{"compound": "Ti2Cr2AlN3", "space_group": "P63mc", "system": "under biaxial strain of -4.5% in the (0001) plane", "method": "GGA-PBE", "DOS near EF (about ±0.4 eV) [states/eV per atom]": 0.601, "strain energy [meV per atom]": 60.70, "average in-plane normal stress (+ tensile, − compressive) [GPa]": -20.05}
{"compound": "MgPb", "space_group": "C2/m", "method": "GGA-PBEsol", "mean bond length between the Mg site and its 11 nearest neighbours [Å]": 3.271}
{"compound": "beta-tin silicon", "space_group": "I41/amd", "method": "RPBE", "remark": "doubtful: it includes the strain energy of another functional's geometry", "energy relative to the diamond cubic phase [meV per atom]": 376.3}
{"compound": "CoPdNiSi6", "space_group": "P3m1", "method": "LDA", "DOS near EF (about ±0.2 eV) [states/eV per atom]": 0.215}
{"compound": "LaY3O6", "space_group": "P3m1", "method": "r²SCAN", "remark": "doubtful: it includes the strain energy of another functional's geometry", "ΔEf [eV atom⁻¹]": -3.83}
{"compound": "WMoTe4", "space_group": "P-6m2", "method": "vdW-DF-cx", "ΔEf [eV atom⁻¹]": -0.13}
{"compound": "SnZnSeTe", "space_group": "Pm", "system": "under biaxial strain of -2% in the (001) plane", "method": "GGA-PBEsol", "strain energy [meV per atom]": 5.699, "average in-plane normal stress (+ tensile, − compressive) [GPa]": -1.617}
{"compound": "Au5HCl4", "space_group": "I4/mmm", "system": "P = 1.5 GPa", "method": "LDA", "theoretical smallest direct gap [eV]": 0.154}
{"compound": "AuIn2", "space_group": "P-3m1", "method": "rSCAN", "density of states at the Fermi energy [states/eV per atom]": 0.364}
{"compound": "SrVSb2", "space_group": "I4/mmm", "system": "lattice fixed to that of SrVBi2", "method": "GGA-PBEsol", "average nearest-neighbor distance [Å]": 3.038, "d_avg (Sb site to first-shell neighbours) [Å]": 3.136}
{"compound": "Ni3Zn4", "space_group": "C2/m", "method": "MACE-MPA-0 (machine-learned potential)", "atomic volume [Å³/atom]": 14.6}
{"compound": "In2AuSb3", "space_group": "P-3m1", "method": "GGA-PBEsol", "ΔEf [eV atom⁻¹]": -0.04}